First-principles data

* Fm-3m ScS(100) on Fm-3m Mg2Sn(110): r2SCAN+rVV10 minimum distance across the interface d_min 2.93 Å, interface dipole Δ -1.19 eV